{"formula": "tetragonal ordered Ba3Ge0.125Si0.875O5 (112)", "sg": "#119", "xc": "DFT-r2SCAN", "E_surf [J/m^2]": 1.92}
{"formula": "As5Se8", "sg": "F-43m", "case": "(311) surface", "xc": "r2SCAN+rVV10", "remark": "perhaps lowered by a distortion", "E_surf [J/m^2]": 0.25}
{"formula": "tetragonal ordered CdSn0.5Ge0.5P2 (102)", "sg": "#82", "xc": "DFT-r2SCAN", "E_surf [J/m^2]": 0.74}
{"formula": "orthorhombic Li2CdSnSe4 (210)", "sg": "#33", "xc": "r2SCAN+rVV10", "E_surf [J/m^2]": 0.38}
{"formula": "Ga4SnSb2Se", "sg": "I-42m", "case": "(100) surface", "xc": "r2SCAN+rVV10", "E_surf [J/m^2]": 0.69}
{"formula": "monoclinic Ta18WGe11 (31-1)", "sg": "#5", "xc": "DFT-r2SCAN", "E_surf [J/m^2]": 1.78}
{"formula": "cubic Ti6AlSb (100)", "sg": "#200", "xc": "DFT-PBEsol", "E_surf [J/m^2]": 1.85}
{"formula": "YPtSb", "sg": "F-43m", "case": "(210) surface", "xc": "r2SCAN+rVV10", "E_surf [J/m^2]": 1.52}
{"formula": "trigonal LaFeTeO6 (2-1-12)", "sg": "#149", "xc": "DFT-r2SCAN", "E_surf [J/m^2]": 1.07}
{"formula": "Ca2SnO4", "sg": "Pbam", "case": "(101) surface", "xc": "DFT-r2SCAN", "E_surf [J/m^2]": 1.17}
{"formula": "hexagonal Sc2Al (10-12)", "sg": "#194", "xc": "DFT-r2SCAN", "E_surf [J/m^2]": 1.43}
{"formula": "orthorhombic Hf4O (021)", "sg": "#64", "xc": "DFT-r2SCAN", "E_surf [J/m^2]": 2.15}
{"formula": "cubic HfOsAs (111)", "sg": "#216", "xc": "DFT-r2SCAN", "E_surf [J/m^2]": 1.31}
{"formula": "orthorhombic CaFeO(AsO4)", "sg": "#19", "case": "(011) surface", "xc": "r2SCAN+U", "remark": "perhaps lowered by a distortion", "E_surf [J/m^2]": 0.87}
{"formula": "monoclinic AgHg2InS4 (20-1)", "sg": "#8", "xc": "r2SCAN+rVV10", "E_surf [J/m^2]": 0.37}
{"formula": "tetragonal NiPdTe (102)", "sg": "#129", "case": "without spin polarization", "xc": "DFT-r2SCAN", "remark": "perhaps lowered by a distortion", "E_surf [J/m^2]": 0.51}
{"formula": "tetragonal PbSn3 (100)", "sg": "#115", "xc": "r2SCAN+rVV10", "remark": "perhaps lowered by a distortion", "E_surf [J/m^2]": 0.70}
{"formula": "orthorhombic MgHg2Se3 (100)", "sg": "#44", "xc": "DFT-r2SCAN", "E_surf [J/m^2]": 0.30}
{"formula": "orthorhombic ZrMoSi (101)", "sg": "#62", "xc": "DFT-r2SCAN", "E_surf [J/m^2]": 2.35}
{"formula": "tetragonal Ti3B2 (210)", "sg": "#127", "xc": "DFT-r2SCAN", "E_surf [J/m^2]": 2.88}
{"formula": "rhombohedral Ta2V3Mn (21-31)", "sg": "#166", "case": "without spin polarization", "xc": "DFT-r2SCAN", "E_surf [J/m^2]": 3.40}
{"formula": "monoclinic C6O2N4F6 (110)", "sg": "#14", "xc": "r2SCAN+rVV10", "E_surf [J/m^2]": 0.14}
{"formula": "rhombohedral Sc8C5 (01-15)", "sg": "#166", "xc": "r2SCAN+rVV10", "E_surf [J/m^2]": 1.62}
{"formula": "pyrite-type CdS2 (511)", "xc": "r2SCAN+rVV10", "remark": "may be polar", "E_surf [J/m^2]": 0.65}
{"formula": "tetragonal TiFe2Al5 (112)", "sg": "#139", "xc": "DFT-r2SCAN", "E_surf [J/m^2]": 1.72}
{"formula": "cubic Ta3Al (210)", "sg": "#223", "xc": "r2SCAN+rVV10", "E_surf [J/m^2]": 2.67}
{"formula": "Ni6AlGe", "sg": "P4/mmm", "case": "(112) surface", "xc": "DFT-r2SCAN", "E_surf [J/m^2]": 1.95}
{"formula": "D88 Zr5Si3 (0001)", "xc": "DFT-PBEsol", "E_surf [J/m^2]": 2.01}
{"formula": "cryolite-type Na3CuF6 (001)", "sg": "#14", "xc": "r2SCAN+U+rVV10", "E_surf [J/m^2]": 0.69}
{"formula": "Ba16Cu32O31Se", "sg": "Imm2", "case": "(100) surface", "xc": "DFT-r2SCAN", "E_surf [J/m^2]": 0.65}
{"formula": "tetragonal Nd5AgSe8 (110)", "sg": "#82", "xc": "r2SCAN+rVV10", "E_surf [J/m^2]": 0.69}
{"formula": "Ca7NbSi2N9", "sg": "P-1", "case": "(-123) surface", "xc": "DFT-r2SCAN", "E_surf [J/m^2]": 1.02}